DFT results

Mn-Rh-Ga compound MnRh₂Ga in #225
functional: HISS
theoretical band gap: 0.00 eV